homoepitaxial growth of Pd on Pd(100) strained by +2%, at 430 K and a flux of 0.3 ML s⁻¹ | PBE barriers and bonds in kinetic Monte Carlo | log10 of the islands per cm²: 12.78 | seed left bare at 1 ML: 10.1 %
homoepitaxial growth of Ag on Ag(100) strained by +2%, at 220 K and a flux of 0.001 ML s⁻¹ | PBE barriers and bonds in kinetic Monte Carlo | log10 of the islands per cm²: 12.83 | seed left bare at 1 ML: 5.35 %
Pd on Rh(100), at 418 K and 0.02 ML/s | PBE barriers and bonds in kinetic Monte Carlo | log10 of the islands per cm²: 12.26 | seed left bare at 1 ML: 13.7 %
Rh(100) homoepitaxy at 530 K and a deposition rate of 0.05 ML/s | PBE barriers and bonds in kinetic Monte Carlo | log10 of the islands per cm²: 12.68 | seed left bare at 1 ML: 12.0 %
Cu on Cu(100) at +2% strain, at 560 K and 10 ML/s | PBE barriers and bonds in kinetic Monte Carlo | log10 of the islands per cm²: 12.17 | seed left bare at 1 ML: 2.59 %